[HSE06 on r2SCAN geometries] In-Ga-Zn oxide (amorphous, 1:4:1 metal atomic ratio), O atom (bonded to 3 Ga; 2.80 Å from the defect) at an O vacancy holding one H (charge -1; as H on metal; the missing O was bonded to 1 In, 2 Ga and 1 Zn; nearest metals Ga at 1.7 Å, Zn at 2.1 Å, In at 2.3 Å, Ga at 2.6 Å and Ga at 3.4 Å) (remark: such values missed their lab check; a learned potential made the glass; metals trap two of the electrons, and in HSE06 such forms are almost never as stable as charge +1; includes a lasting rearrangement of the glass): ¹⁷O quadrupolar coupling constant C_Q = 6.37 MHz
[r2SCAN] In-Ga-Zn oxide (amorphous, 5:1:3 metal atomic ratio), O atom (bonded to 2 In and 2 Zn; 3.24 Å from the defect) at interstitial H (charge -1; as H on metal; nearest metals Zn at 1.7 Å, In at 1.9 Å, Zn at 2.5 Å, Ga at 2.9 Å and In at 3.2 Å) (remark: such values missed their lab check; a learned potential made the glass; usually not the lowest form at this charge): ¹⁷O quadrupolar coupling constant C_Q = 2.81 MHz, asymmetry parameter η of the electric field gradient tensor = 0.14
[r2SCAN with semicore states] amorphous indium-gallium oxide (3:1 In:Ga), O atom (bonded to 3 In and 1 Ga at 2.01 to 2.28 Å), melt-quench model no. 5, without defects (remark: such values missed their lab check; a learned potential made the glass): ¹⁷O quadrupolar coupling constant C_Q = 2.60 MHz
[r2SCAN] amorphous indium-zinc oxide (1:2 In:Zn), O atom (bonded to 2 In and 2 Zn; 3.28 Å from the defect) at an O vacancy (charge 0; the missing O was bonded to 2 In and 1 Zn; nearest metals In at 1.6 Å, Zn at 1.6 Å, In at 2.1 Å, Zn at 2.9 Å and Zn at 3.2 Å) (remark: such values missed their lab check; a learned potential made the glass): ¹⁷O quadrupolar coupling constant C_Q = -3.28 MHz, asymmetry parameter η of the electric field gradient tensor = 0.32
[LAK on r2SCAN geometries] In-Ga-Zn oxide (amorphous, 2:1:3 metal atomic ratio), O atom (bonded to 3 In and 1 Zn at 2.00 to 2.27 Å), melt-quench model no. 3, without defects (remark: such values missed their lab check; a learned potential made the glass): ¹⁷O quadrupolar coupling constant C_Q = 3.85 MHz
[HSE06 on r2SCAN geometries] In-Ga-Zn oxide (amorphous, 3:2:1 metal atomic ratio), O atom (bonded to 1 In and 2 Ga; 3.92 Å from the defect) at an O vacancy holding two H (charge +2; as one H on metal and a hydroxyl; the missing O was bonded to 1 In, 1 Ga and 1 Zn; nearest metals Zn at 1.9 Å, Ga at 1.9 Å, In at 2.3 Å, Ga at 3.3 Å and In at 3.7 Å) (remark: such values missed their lab check; a learned potential made the glass): ¹⁷O quadrupolar coupling constant C_Q = 5.16 MHz
[HSE06 on r2SCAN geometries] amorphous In-Ga-Zn oxide (In:Ga:Zn = 2:3:1), O atom (bonded to 2 In and 1 Ga; 1.71 Å from the defect) at an O vacancy (charge +2; the missing O was bonded to 2 In and 2 Ga; nearest metals Ga at 2.1 Å, In at 2.3 Å, Ga at 2.4 Å, In at 2.7 Å and Ga at 3.3 Å) (remark: such values missed their lab check; a learned potential made the glass): ¹⁷O quadrupolar coupling constant C_Q = 4.59 MHz
[LAK on r2SCAN geometries] amorphous Ga-Zn oxide (Ga:Zn = 1:1), O atom (bonded to 2 Ga and 1 Zn at 1.84 to 2.04 Å), defect-free, quenched sample 3 (remark: such values missed their lab check; a learned potential made the glass): ¹⁷O quadrupolar coupling constant C_Q = 5.16 MHz
[r2SCAN] amorphous In-Ga-Zn oxide (In:Ga:Zn = 3:1:1), O atom (bonded to 2 In and 2 Zn; to 1 In and 2 Zn without the defect; 2.81 Å from the defect) at an O vacancy holding one H (charge +1; as H on metal; the missing O was bonded to 2 In and 2 Zn; nearest metals Zn at 1.5 Å, In at 2.2 Å, In at 2.3 Å, Zn at 2.3 Å and Zn at 3.4 Å) (remark: such values missed their lab check; a learned potential made the glass): ¹⁷O quadrupolar coupling constant C_Q = 3.66 MHz, asymmetry parameter η of the electric field gradient tensor = 0.70
[r2SCAN with semicore states] amorphous indium-zinc oxide (1:3 In:Zn), O atom (bonded to 2 In and 1 Zn at 1.95 to 2.13 Å), melt-quench model no. 6, without defects (remark: such values missed their lab check; a learned potential made the glass): ¹⁷O quadrupolar coupling constant C_Q = 3.90 MHz
[HSE06 on r2SCAN geometries] In-Ga-Zn oxide (amorphous, 1:1:4 metal atomic ratio), O atom (bonded to 1 In and 2 Zn; 2.73 Å from the defect) at interstitial H (charge -1; as a hydroxyl; nearest metals Zn at 2.5 Å, Zn at 2.5 Å, Zn at 2.5 Å, Zn at 2.8 Å and Ga at 3.2 Å) (remark: such values missed their lab check; a learned potential made the glass; it may ionize in a larger cell; metals trap two of the electrons, and in HSE06 such forms are almost never as stable as charge +1): ¹⁷O quadrupolar coupling constant C_Q = 4.16 MHz
[LAK on r2SCAN geometries] InGaZnO4 in the amorphous phase, O atom (bonded to 2 In, 1 Ga and 1 Zn; 2.52 Å from the defect) at an O vacancy holding one H (charge -1; as H on metal; the missing O was bonded to 1 In, 2 Ga and 1 Zn; nearest metals Zn at 1.9 Å, Ga at 1.9 Å, In at 2.5 Å, Ga at 2.9 Å and Ga at 3.1 Å) (remark: such values missed their lab check; a learned potential made the glass; it may ionize in a larger cell; metals trap two of the electrons, and in HSE06 such forms are almost never as stable as charge +1; includes a lasting rearrangement of the glass): ¹⁷O quadrupolar coupling constant C_Q = 5.05 MHz
[LAK on r2SCAN geometries] amorphous gallium-zinc oxide (5:1 Ga:Zn), O atom (bonded to 2 Ga and 1 Zn; 2.84 Å from the defect) at interstitial H (charge -1; as H on metal; nearest metals Zn at 1.7 Å, Ga at 1.7 Å, Zn at 2.8 Å, Ga at 3.1 Å and Ga at 3.1 Å) (remark: such values missed their lab check; a learned potential made the glass; usually not the lowest form at this charge): ¹⁷O quadrupolar coupling constant C_Q = 5.71 MHz
[r2SCAN with semicore states] amorphous indium-gallium oxide (1:2 In:Ga), O atom (bonded to 3 Ga at 1.83 to 1.91 Å), melt-quench model no. 5, without defects (remark: such values missed their lab check; a learned potential made the glass): ¹⁷O quadrupolar coupling constant C_Q = 4.82 MHz
[LAK on r2SCAN geometries] In-Ga-Zn oxide (amorphous, 1:3:6 metal atomic ratio), O atom (bonded to 1 Ga and 3 Zn; 3.21 Å from the defect) at an O vacancy holding one H (charge -1; as H on metal; the missing O was bonded to 1 In, 1 Ga and 2 Zn; nearest metals Zn at 1.9 Å, Zn at 2.0 Å, Ga at 2.0 Å, In at 2.2 Å and Zn at 2.8 Å) (remark: such values missed their lab check; a learned potential made the glass; it may ionize in a larger cell; metals trap two of the electrons, and in HSE06 such forms are almost never as stable as charge +1): ¹⁷O quadrupolar coupling constant C_Q = -2.73 MHz
[LAK on r2SCAN geometries] amorphous indium-gallium oxide (1:5 In:Ga), O atom (bonded to 2 In and 2 Ga at 1.91 to 2.43 Å), melt-quench model no. 8, without defects (remark: such values missed their lab check; a learned potential made the glass): ¹⁷O quadrupolar coupling constant C_Q = -2.92 MHz
[LAK on r2SCAN geometries] amorphous indium-zinc oxide (1:1 In:Zn), O atom (bonded to 2 In and 2 Zn; 3.26 Å from the defect) at an O vacancy (charge +2; the missing O was bonded to 2 In and 2 Zn; nearest metals Zn at 2.1 Å, Zn at 2.2 Å, In at 2.3 Å, In at 2.8 Å and In at 3.3 Å) (remark: such values missed their lab check; a learned potential made the glass): ¹⁷O quadrupolar coupling constant C_Q = -2.58 MHz
[r2SCAN] amorphous indium-zinc oxide (2:1 In:Zn), O atom (bonded to 4 In; 3.58 Å from the defect) at interstitial H (charge +1; as a hydroxyl; nearest metals In at 2.5 Å, In at 2.6 Å, Zn at 2.7 Å, In at 2.8 Å and Zn at 2.9 Å) (remark: such values missed their lab check; a learned potential made the glass): ¹⁷O quadrupolar coupling constant C_Q = 2.27 MHz, asymmetry parameter η of the electric field gradient tensor = 0.59
[r2SCAN] amorphous gallium-zinc oxide (1:2 Ga:Zn), O atom (bonded to 2 Ga and 1 Zn; 2.87 Å from the defect) at an O vacancy holding one H (charge -1; as H on metal; the missing O was bonded to 1 Ga and 3 Zn; nearest metals Ga at 1.8 Å, Zn at 2.1 Å, Zn at 2.2 Å, Zn at 2.8 Å and Zn at 3.2 Å) (remark: such values missed their lab check; a learned potential made the glass; metals trap two of the electrons, and in HSE06 such forms are almost never as stable as charge +1): ¹⁷O quadrupolar coupling constant C_Q = -4.16 MHz, asymmetry parameter η of the electric field gradient tensor = 0.61
[LAK on r2SCAN geometries] In-Ga-Zn oxide (amorphous, 4:1:1 metal atomic ratio), O atom (bonded to 1 In and 2 Ga; 2.76 Å from the defect) at an O vacancy holding one H (charge +1; as H on metal; the missing O was bonded to 2 In and 1 Ga; nearest metals Ga at 1.7 Å, In at 2.4 Å, In at 2.6 Å, In at 3.3 Å and In at 3.6 Å) (remark: such values missed their lab check; a learned potential made the glass): ¹⁷O quadrupolar coupling constant C_Q = 4.11 MHz
[r2SCAN with semicore states] amorphous indium-gallium oxide (2:1 In:Ga), O atom (bonded to 2 In and 1 Ga at 1.84 to 2.13 Å), melt-quench model no. 3, without defects (remark: such values missed their lab check; a learned potential made the glass): ¹⁷O quadrupolar coupling constant C_Q = 3.03 MHz
[HSE06 on r2SCAN geometries] amorphous indium-zinc oxide (1:5 In:Zn), O atom (bonded to 4 Zn; 3.85 Å from the defect) at interstitial H (charge -1; as a hydroxyl; nearest metals Zn at 2.3 Å, Zn at 2.5 Å, Zn at 2.5 Å, Zn at 2.5 Å and In at 2.8 Å) (remark: such values missed their lab check; a learned potential made the glass; it may ionize in a larger cell; metals trap two of the electrons, and in HSE06 such forms are almost never as stable as charge +1; includes a lasting rearrangement of the glass): ¹⁷O quadrupolar coupling constant C_Q = -2.99 MHz
[r2SCAN] amorphous indium-gallium oxide (1:1 In:Ga), O atom (bonded to 2 In and 1 Ga; 3.05 Å from the defect) at an O vacancy (charge 0; the missing O was bonded to 1 In and 2 Ga; nearest metals Ga at 1.5 Å, In at 1.6 Å, Ga at 2.6 Å, Ga at 3.3 Å and In at 3.4 Å) (remark: such values missed their lab check; a learned potential made the glass): ¹⁷O quadrupolar coupling constant C_Q = 4.90 MHz, asymmetry parameter η of the electric field gradient tensor = 0.14
[r2SCAN] amorphous In-Ga-Zn oxide (In:Ga:Zn = 10:1:1), O atom (bonded to 4 In; 3.37 Å from the defect) at an O vacancy holding two H (charge +2; as one H on metal and a hydroxyl; the missing O was bonded to 3 In and 1 Ga; nearest metals Ga at 1.8 Å, In at 2.2 Å, In at 2.5 Å, In at 2.8 Å and In at 3.6 Å) (remark: such values missed their lab check; a learned potential made the glass; includes a lasting rearrangement of the glass): ¹⁷O quadrupolar coupling constant C_Q = 0.48 MHz, asymmetry parameter η of the electric field gradient tensor = 0.67